Task: estimate the DFT-PBE result for MgLu4Ni (No. 216).
Answer: V/N 24.6 Å3/atom

Q: What does LAK give for ordered Sn0.5Ge0.25Si0.25 (No. 156) (remark: without LO-TO splitting)?
A: The highest phonon wavenumber at q = 0 (without LO–TO splitting) is 336 cm⁻¹.

Q: What does optB88-vdW give for ZrMo2ReS8 (No. 156) (+1.2% isotropic strain within the (0001) plane)?
A: The calculated band gap is 0.00 eV.

Task: estimate the DFT-PBE result for LiGaSe2 (No. 160) ([1-100]–[0001] shear strain: +2.4%) (remark: without LO-TO splitting).
Answer: highest phonon wavenumber at q = 0 (without LO–TO splitting) 406 cm⁻¹

Q: What does GW (G₀W₀@PBE) give for ordered Ga0.5Al0.5N (No. 156)?
A: The calculated smallest direct gap is 4.303 eV.

Q: What does rev-vdW-DF2 give for TiMoTe4 (No. 187) ([1-100]–[11-20] shear strain: +1.5%)?
A: The D(E) averaged from about 0.2 eV below to about 0.2 eV above E_F is 0.341 states/eV per atom, the energy relative to the unstrained structure is 0.539 meV atom⁻¹ and the shear stress is 0.442 GPa.

Q: What does DFT-PBEsol give for ordered Hf0.25Zr0.25Ti0.5O2 (No. 25) ([001]–[010] shear strain: +4.5%)?
A: The mean nearest-neighbour (NN) spacing is 1.978 Å, the d_min(Zr–first shell) is 2.022 Å and the maximum distance from Zr to its first-shell neighbors is 2.177 Å.

Task: estimate the DFT-PBEsol result for Mn3Co2Ni7 (No. 10).
Answer: formation energy per atom -0.04 eV atom⁻¹

Task: estimate the DFT-PBE result for ZrTiFeCo3 (No. 164).
Answer: net spin moment 0.46 μ_B/atom

Q: What does DFT-PBEsol give for CoAg2 (P-3m1) (on the lattice of CoCu2)?
A: The net spin moment is 0.39 μ_B/atom.

Task: estimate the DFT-PBEsol result for ordered Mg0.5Cd0.25Zn0.25O (No. 123) (+1% isotropic strain within the (110) plane).
Answer: cell parameter a 4.408 Å, length of lattice vector c 4.446 Å, crystal density 5.583 g/cm³, mean nearest-neighbour (NN) spacing 2.204 Å, d_min(Mg–first shell) 2.204 Å and maximum distance from Mg to its first-shell neighbors 2.223 Å

Task: estimate the DFT (r2SCAN) result for Cs2KScI6 (No. 225).
Answer: V/N 48.0 Å3/atom